Simulation summary

Q: What does r2SCAN+rVV10 give for an isolated Li atom on suspended defect-free single-layer 2H-WSe2, strained 6% biaxially in tension (adatom at its adsorption site, supercell with 81 sheet atoms) (remark: the spin state depends on the k-mesh)?
A: The highest filled level relative to the vacuum (on the atom's side) is -4.31 eV and the lowest empty level relative to the vacuum (on the atom's side) is -4.21 eV.

Q: What does r2SCAN+rVV10 give for a single Zn adatom on suspended single-layer 1H-MoS2 in which one vertical S pair is replaced by O (adatom at its adsorption site, supercell with 81 sheet atoms)?
A: The highest filled level relative to the vacuum (on the atom's side) is -5.63 eV and the lowest empty level relative to the vacuum (on the atom's side) is -4.54 eV.

Task: estimate the HSE06+rVV10 on r2SCAN+rVV10 geometries result for single Zr atom on freestanding 1H-WS2 monolayer with two adjacent S vacancies in the top S layer (adatom arriving from the upper side, at its relaxed position, 79-atom periodic layer).
Answer: highest filled level relative to the vacuum (on the atom's side) -5.61 eV and lowest empty level relative to the vacuum (on the atom's side) -4.03 eV

Q: What does r2SCAN+rVV10 give for one Cd atom on free-standing pristine monolayer GaS (where it lands, in a periodic sheet of 64 atoms)?
A: The highest filled level relative to the vacuum (on the atom's side) is -5.64 eV and the lowest empty level relative to the vacuum (on the atom's side) is -3.74 eV.

Task: estimate the HSE06+rVV10 on r2SCAN+rVV10 geometries result for single V atom on freestanding 1H-WSe2 monolayer with two adjacent Se vacancies in the top Se layer (adatom arriving from the upper side, at its relaxed position, 79-atom periodic layer).
Answer: highest filled level relative to the vacuum (on the atom's side) -5.26 eV and lowest empty level relative to the vacuum (on the atom's side) -3.88 eV

Q: What does HSE06+rVV10 on r2SCAN+rVV10 geometries give for Ga adatom on a free-standing h-BN monolayer with a 21.8° 5-7 grain boundary with N-N bonds (adatom arriving from the upper side, at its relaxed position, 96-atom periodic layer) (remark: the cell has a second, opposite boundary)?
A: The highest filled level relative to the vacuum (on the atom's side) is -5.87 eV and the lowest empty level relative to the vacuum (on the atom's side) is -3.92 eV.